Simulation summary

- amorphous Ni63Si28Cu9: r2SCAN meta-GGA (remark: a learned potential made the glass; some cells are partly ordered; not converged) Seebeck coefficient α (T = 300 K) 0.3 μV K⁻¹
- Mo₄₁W₁₉B₄₀ glass (at.%): r2SCAN meta-GGA (remark: a learned potential made the glass; not converged) Seebeck coefficient α (T = 300 K) -3.6 μV K⁻¹
- glassy Zr₇₅Mo₂₅: r2SCAN meta-GGA (remark: a learned potential made the glass; not converged) Seebeck coefficient α (T = 300 K) 1.7 μV K⁻¹
- glassy Zr₅₄Ni₂₁Cu₁₇Si₈ (at.%): r2SCAN meta-GGA (remark: a learned potential made the glass; not converged) Seebeck coefficient α (T = 300 K) 1.4 μV K⁻¹